compound  symmetry  method  result
Sc₄H₇ (scandium hydride)  P-43m  PBEsol  lowest principal resistivity ρ_min at room temperature (phonon scattering only) 18.74 uOhm cm; maximum-to-minimum directional resistivity ratio 1.00; resistivity due to phonon scattering at 77 K, calculated with Ziman's formula 1.71 uOhm cm; relative temperature coefficient of the electron-phonon resistivity, d(ln ρ)/dT, at room temperature 0.42 % per K; Drude transport lifetime τ_tr at room temperature 26.0 fs; unscreened plasma energy ħω_p calculated with the PBEsol functional 3.17 eV
CaLu₂BiPo₂  P-3m1  PBEsol  lowest principal resistivity ρ_min at room temperature (phonon scattering only) 24.79 uOhm cm; maximum-to-minimum directional resistivity ratio 2.32; resistivity due to phonon scattering at 77 K, calculated with Ziman's formula 6.65 uOhm cm; relative temperature coefficient of the electron-phonon resistivity, d(ln ρ)/dT, at room temperature 0.34 % per K; Drude transport lifetime τ_tr at room temperature 15.4 fs; unscreened plasma energy ħω_p calculated with the PBEsol functional 3.22 eV
MgAg intermetallic  I4₁/amd  PBEsol  lowest principal resistivity ρ_min at room temperature (phonon scattering only) 3.80 uOhm cm; maximum-to-minimum directional resistivity ratio 1.90; resistivity of a square wire of width 8 nm at room temperature 16.3 uOhm cm
AlZr₂SiTe₂  P-4m2  r²SCAN  lowest principal resistivity ρ_min at room temperature (phonon scattering only) 20.16 uOhm cm; maximum-to-minimum directional resistivity ratio 4.45; phonon contribution to the resistivity at 77 K (Ziman formula, r2SCAN meta-GGA) 3.69 uOhm cm; temperature coefficient of resistivity (TCR) due to electron-phonon scattering at room temperature, calculated with r2SCAN 0.38 % per K; Drude relaxation time at room temperature (r2SCAN) 19.2 fs; intraband plasma energy at the r2SCAN level 3.06 eV